DFT results

According to PBEsol on HSE06 geometries, a defect pair of a Sn substitutional on Ge and a vacant Si site in zinc blende Si0.5Ge0.5 (F-43m) (an ordered alloy, charge +1, spin 1/2, about Cs symmetry, nucleus: Ge with 3 Si at 2.40 to 2.44 Å, 3.86 Å from the atom with the most spin, mean of 2 alike) (remark: sensitive to the k-mesh; rough, as it's sensitive to the k-mesh; the isotropic part lacks core polarization) has an isotropic ⁷³Ge hyperfine constant of -16.0 MHz and a b(⁷³Ge) (hyperfine tensor with A∥ = a + 2b) of -2.36 MHz.
According to DD-PBE0 on HSE06 geometries, a defect pair of an Al substitutional on Ge and a N substitutional on O in alpha-quartz GeO2 (charge +1, spin 1/2, about C1 symmetry, nucleus: Ge with 4 O at 1.71 to 1.77 Å, 4.21 Å from the atom with the most spin) (remark: the isotropic part lacks core polarization) has an isotropic ⁷³Ge hyperfine constant of -3.86 MHz and a b(⁷³Ge) (hyperfine tensor with A∥ = a + 2b) of -0.34 MHz.
At the PBEsol on HSE06 geometries level, a substitutional Cd impurity in Ge (at the measured lattice, charge 0, spin 1, about C3v symmetry, nucleus: Ge with 4 Ge at 2.44 to 2.45 Å, 3.93 Å from the atom with the most spin, mean of 3 alike) (remark: probably depends on the cell's size; sensitive to the k-mesh; the isotropic part lacks core polarization) shows an isotropic ⁷³Ge hyperfine constant of -1.08 MHz and a b(⁷³Ge) (hyperfine tensor with A∥ = a + 2b) of -0.56 MHz.
At the PBEsol on HSE06 geometries level, a defect pair of a substitutional Au impurity and a substitutional Ge impurity in Si (charge 0, spin 3/2, about C3v symmetry, nucleus: Ge with 3 Si at 2.38 Å and 1 Au at 2.52 Å, part of the defect, 2.52 Å from the atom with the most spin) (remark: the ground state is unsure; the isotropic part lacks core polarization) shows an isotropic ⁷³Ge hyperfine constant of -12.4 MHz and a b(⁷³Ge) (hyperfine tensor with A∥ = a + 2b) of -3.94 MHz.
At the DFT-HSE06 level, a defect pair of a Fe substitutional on Ga and a Ge substitutional on Ga in monoclinic Ga2O3 (charge 0, spin 2, on the Ga site with 4 O at a mean 1.84 Å and the Ga site with 6 O at a mean 2.00 Å, about C1 symmetry, nucleus: Ge with 4 O at 1.73 to 1.78 Å, part of the defect, 3.32 Å from the atom with the most spin) (remark: the isotropic part lacks core polarization) shows an isotropic ⁷³Ge hyperfine constant of -0.34 MHz and a b(⁷³Ge) (hyperfine tensor with A∥ = a + 2b) of 0.06 MHz.
According to r2SCAN on HSE06 geometries, a defect pair of a Ge substitutional on Al and a Zn substitutional on Al in AlN (charge -1, spin 1/2, about C1 symmetry, nucleus: Ge with 4 N at 1.90 to 2.00 Å, part of the defect and with the most spin) (remark: this charge is never the stable one; the isotropic part lacks core polarization) has an isotropic ⁷³Ge hyperfine constant of -512 MHz and a b(⁷³Ge) (hyperfine tensor with A∥ = a + 2b) of -9.04 MHz.
According to DD-PBE0 on HSE06 geometries, a defect pair of a Ga substitutional on Si and a Ge substitutional on Si in α-quartz SiO2 (charge +1, spin 1, about C1 symmetry, nucleus: Ge with 4 O at 1.70 to 1.83 Å, part of the defect, 1.83 Å from the atom with the most spin) (remark: the isotropic part lacks core polarization) has an isotropic ⁷³Ge hyperfine constant of 7.71 MHz and a b(⁷³Ge) (hyperfine tensor with A∥ = a + 2b) of 0.23 MHz.
According to PBEsol on HSE06 geometries, a defect pair of a Ge substitutional on Zr and a La substitutional on Zr in monoclinic ZrO2 (charge 0, spin 1/2, about C1 symmetry, nucleus: Ge with 6 O at 1.87 to 2.03 Å, part of the defect, 2.92 Å from the atom with the most spin) (remark: a lower, rearranged state exists; the isotropic part lacks core polarization) has an isotropic ⁷³Ge hyperfine constant of 4.83 MHz and a b(⁷³Ge) (hyperfine tensor with A∥ = a + 2b) of 0.12 MHz.
At the DD-PBE0 on HSE06 geometries level, a defect pair of a Cl substitutional on O and a Ge substitutional on Al in corundum (Al2O3) (charge -1, spin 1/2, about C1 symmetry, nucleus: Ge with 3 O at 2.01 to 2.10 Å and 1 Cl at 2.65 Å, part of the defect and with the most spin) (remark: the isotropic part lacks core polarization) shows an isotropic ⁷³Ge hyperfine constant of 31.5 MHz and a b(⁷³Ge) (hyperfine tensor with A∥ = a + 2b) of -43.8 MHz.